Within DFT-r2SCAN, hexagonal As2 Ca1 In2 (P6_3/mmc, No. 194) is found to have a volume of 26.9 Å³ per atom.

Within WC, CsCl-type CoSi (Pm-3m, No. 221) is found to have a density of states within about 0.2 eV of the Fermi level of 0.901 states/eV per atom, a mean Fermi velocity of 2.487 10⁵ m/s, a spin polarisation near the Fermi level of -54.24 % and a largest spin moment on one atom of 0.489 μB.

Within OFR2, hexagonal Ag2 Nb1 (P6/mmm, No. 191) is found to have a density of states within about 0.2 eV of the Fermi level of 0.280 states/eV per atom and a mean Fermi velocity of 5.583 10⁵ m/s.

Within MACE-MPA-0 (machine-learned potential), GdAgSe2 (I41md) (at 6 GPa) is found to have a volume of 22.8 Å³ per atom.